tetragonal CsNa<sub>2</sub>TaSe<sub>4</sub> (#121) by PET-MAD-S 1.6+D3(BJ) (machine-learned potential) => V/N 32.2 Å³/atom
Pt3Ir2Al (Cmmm) by HISS => computed electronic band gap 0.00 eV
orthorhombic Pd<sub>10</sub>CdGaAs<sub>2</sub> (#47), (100) biaxial strain, ε = +0.5% by r2SCAN => N(E) within ~0.4 eV of E<sub>F</sub> 0.295 states/eV per atom, E(ε) − E(0) 0.438 meV/atom, direction-averaged in-plane stress σ<sub>ip</sub> (positive for tension) 0.900 GPa
monoclinic NaTlIn<sub>2</sub>Cl<sub>4</sub> (#10) by PBEsol (remark: without LO-TO splitting) => ω<sub>max</sub>(Γ) 170 cm-1
trigonal CoCu<sub>2</sub>Al<sub>3</sub> (#164) by MACE-MPA-0 (machine-learned potential) => frequency of the lowest Γ-point optical mode (negative values denote imaginary frequencies) 99.69 cm-1
tetragonal HfFe<sub>4</sub>Al<sub>8</sub> (#139), at a pressure of 10 GPa by LDA => N(E) within ~0.4 eV of E<sub>F</sub> 0.556 states/eV per atom, spin polarisation in the vicinity of the Fermi level -3.52 %, largest atomic spin magnetic moment 1.025 Bohr magnetons, magneto-crystalline anisotropy energy per atom (positive values indicate an easy axis) -0.130 meV/atom, MCA energy density (+ easy axis, − easy plane) -1.662 MJ/m³, orbital magnetic moment μ<sub>L</sub> of the most magnetic species 0.023 Bohr magnetons
hexagonal Ru<sub>7</sub>Ni<sub>3</sub> (#187) by PET-OMat-S (machine-learned potential) (remark: without LO-TO splitting) => ω<sub>max</sub>(Γ) 272 cm-1
trigonal Ti<sub>3</sub>Ir<sub>2</sub>Cu (#164) by MACE-MPA-0 (machine-learned potential) => V/N 14.9 Å³/atom